Computed values

According to HSE, a neutral titanium vacancy in Al3Ru6TaTi2 (space group P-3m1) (periodic cell with 36 atoms) has a density of states within about 0.4 eV of the Fermi level of 0.481 states/eV per atom.
At the r²SCAN level, Pd5CuBa2O8 (space group P-4m2) shows a density of states within about 0.4 eV of the Fermi level of 0.307 states/eV per atom and an energy of mixing from BaCu3O4 and BaPd3O4 in the Pm-3n structure of -10.01 meV/atom.
According to GGA-PBEsol, Sb substituting for Ge (next to 3 Ge and 1 Sn) in Sn3Ge2 (space group Cm) (1 in 12) has a density of states within about 0.4 eV of the Fermi level of 0.150 states/eV per atom.
At the MGGAC level, a substitutional arsenic impurity at the aluminum site in nickel aluminate (NiAl2O4) (space group I41/amd) (1 in every 8 substituted) shows a density of states within about 0.4 eV of the Fermi level of 0.225 states/eV per atom, a spin polarisation near the Fermi level of -87.07 %, a net spin moment of the cell of 8 μB and a largest spin moment on one atom of 1.732 μB.
According to BEEF-vdW, Pb substituting for Al (site 3 of 4) in Al4Hf2ZrC6 (space group R3m) (1 in 16) has a density of states within about 0.4 eV of the Fermi level of 0.126 states/eV per atom.
According to HSE06+D3(BJ), a neutral Nb vacancy in VNbO4 (space group P-6m2) (24-atom cell) has a density of states within about 0.4 eV of the Fermi level of 0.124 states/eV per atom, a spin polarisation near the Fermi level of -59.50 %, a net spin moment of the cell of 5.1 μB and a largest spin moment on one atom of 0.973 μB.
According to HSE, a substitutional gold impurity at the copper site in AlGa2CuSr (space group I-4m2) (1 in every 5 substituted) has a density of states within about 0.4 eV of the Fermi level of 0.303 states/eV per atom.
According to AM05, CoTaSi (space group Pnma) has a density of states within about 0.4 eV of the Fermi level of 0.461 states/eV per atom.